Q: What does PBEsol give for the (0 1 0) surface plane of orthorhombic TiIrSi (Pnma, no. 62) (5.8 Å thick layer)?
A: The surface energy is 2.72 J/m2.